Simulation summary

1. rock salt ScSe (space group Fm-3m): r²SCAN N(E) within ~0.2 eV of EF 0.606 states/eV per atom, average electron speed at the Fermi level 6.616 10⁵ m/s
2. Sn2Au (space group Fm-3m): WC N(E) within ~0.2 eV of EF 0.534 states/eV per atom, average electron speed at the Fermi level 9.611 10⁵ m/s
3. Zr2Si (space group I4/mcm): PBE N(E) within ~0.2 eV of EF 0.501 states/eV per atom
4. WSi3C4 (space group P3m1): PBEsol N(E) within ~0.2 eV of EF 0.226 states/eV per atom, isotropic shear modulus μ (Hill approximation) 147.1 GPa, isotropic Young's modulus in the Voigt–Reuss–Hill (VRH) scheme 363.9 GPa, elastic stiffness constant C11 460.1 GPa, elastic stiffness constant C12 132.7 GPa, elastic stiffness constant C13 90.41 GPa